DFT results

Compound, System, Theory, Remark, "d(Ge-H), q = 0 [Å]", Harmonic Ge-H stretching-mode wavenumber (q = 0) [cm-1], "Anharmonically corrected Ge-H stretching frequency, q = 0 [cm-1]", Harmonic ω(Ge-D) at charge state 0 [cm-1], "Anharmonic Ge-D LVM wavenumber, q = 0 [cm-1]"
near-interface V_Si-4H complex at SiO2 on Si0.75Ge0.25(110) coherently strained to Si, "within Si0.75Ge0.25, 2.9 Å from interface no. 1", r2SCAN, one site in one model; this method missed its lab check, 1.520, 2165, 2095, 1542, 1506